compound	symmetry	case	functional	result
CaNiF<sub>6</sub> (calcium nickel fluoride)	R-3	-	r2SCAN+rVV10	volume 12 Å³/atom
Al3 As2 P1	P6<sub>3</sub>mc	-	sX-LDA	calculated smallest direct gap 2.221 eV
C3 Cd3 Se1	P-6m2	on the lattice of Ca3SeC3	HISS	calculated band gap 0.0 eV
intermetallic Cr<sub>2</sub>Mn	Cmcm	+1.6% biaxial strain in the (010) plane, other dimensions held	r²SCAN	lowest optical phonon at the zone centre (negative if imaginary) 121.1 cm⁻¹